Calculated properties

r2SCAN with spin–orbit coupling gives tetragonal AlFeSc2 (P4/mmm) a magnetic anisotropy constant K of -0.23 MJ/m³ and a magnetocrystalline anisotropy energy of -0.10 meV per magnetic atom.

r2SCAN with spin–orbit coupling predicts that monoclinic V2Br3Cl (C2/m) has a magnetic anisotropy constant K of 0.021 MJ/m³ and a magnetocrystalline anisotropy energy of 0.0097 meV per magnetic atom.

r2SCAN with spin–orbit coupling predicts that hexagonal Sn2Al3MnLa3 (P-62m) has a magnetic anisotropy constant K of 0.18 MJ/m³ and a magnetocrystalline anisotropy energy of 0.25 meV per magnetic atom.

r2SCAN with spin–orbit coupling gives monoclinic VTe2 (vanadium(IV) telluride) (C2/m) a magnetic anisotropy constant K of 0.094 MJ/m³ and a magnetocrystalline anisotropy energy of 0.045 meV per magnetic atom.

r2SCAN with spin–orbit coupling predicts that tetragonal Ru4FeHf5 (P4/mmm) has a magnetic anisotropy constant K of 0.070 MJ/m³ and a magnetocrystalline anisotropy energy of 0.072 meV per magnetic atom.

r2SCAN with spin–orbit coupling predicts that monoclinic Ni8Fe3 (C2/m) has a magnetic anisotropy constant K of 0.35 MJ/m³, a magnetocrystalline anisotropy energy of 0.024 meV per magnetic atom, a magnetocrystalline anisotropy field μ₀H_A of 0.62 T, a magnetic hardness parameter of 0.47 and a theoretical limit of the magnetic energy product (BH)_max of 388 kJ/m³.

r2SCAN with spin–orbit coupling gives ZrVSn (I4/mmm) a magnetic anisotropy constant K of 0.094 MJ/m³ and a magnetocrystalline anisotropy energy of 0.036 meV per magnetic atom.

r2SCAN with spin–orbit coupling gives Mn2GaGe (I4mm) a magnetic anisotropy constant K of -0.75 MJ/m³ and a magnetocrystalline anisotropy energy of -0.15 meV per magnetic atom.

r2SCAN with spin–orbit coupling predicts that tetragonal Fe2ZrSi2 (I4/mmm) has a magnetic anisotropy constant K of -1.67 MJ/m³ and a magnetocrystalline anisotropy energy of -0.37 meV per magnetic atom.

r2SCAN with spin–orbit coupling predicts that FeRuIr2 (P4/mmm) has a magnetic anisotropy constant K of -5.99 MJ/m³ and a magnetocrystalline anisotropy energy of -2.0 meV per magnetic atom.

r2SCAN with spin–orbit coupling predicts that MnAgZn4 (P4/mmm) has a magnetic anisotropy constant K of -0.42 MJ/m³ and a magnetocrystalline anisotropy energy of -0.23 meV per magnetic atom.

r2SCAN with spin–orbit coupling predicts that tetragonal Sn4CoMg (P4/mmm) has a magnetic anisotropy constant K of -0.21 MJ/m³ and a magnetocrystalline anisotropy energy of -0.18 meV per magnetic atom.

r2SCAN with spin–orbit coupling gives rhombohedral GaCo4Mn2Ge (R-3m) a magnetic anisotropy constant K of -0.014 MJ/m³ and a magnetocrystalline anisotropy energy of -0.0013 meV per magnetic atom.

r2SCAN with spin–orbit coupling predicts that trigonal Ru2TlRb3O8 (P-3m1) has a magnetic anisotropy constant K of -0.97 MJ/m³ and a magnetocrystalline anisotropy energy of -0.84 meV per magnetic atom.

r2SCAN with spin–orbit coupling gives ZrCr2CP (Cmcm) a magnetic anisotropy constant K of 0.011 MJ/m³ and a magnetocrystalline anisotropy energy of 0.0021 meV per magnetic atom.

r2SCAN with spin–orbit coupling gives tetragonal Sr4Sb2N (I4/mmm) a magnetic anisotropy constant K of 0.13 MJ/m³ and a magnetocrystalline anisotropy energy of 0.17 meV per magnetic atom.